Calculated properties

r2SCAN+D3(BJ) predicts that the (0 1 0) surface of rhodium niobium oxide (RhNbO4) (P2/c) (11.4-Å-thick slab) has an electron affinity of 5.72 eV.

HSE06 predicts that the (010) surface of Hf2WTiO8 (Imm2) (10.1 Å film) (remark: doubtful) has an electron affinity of 4.07 eV.